V2Co5Ni in I4/mmm; RPA@PBEsol (remark: doubtful: it includes the strain energy of another functional's geometry); energy of mixing from VCo3 and VNi3 in the Pm-3m structure: -19.98 meV/atom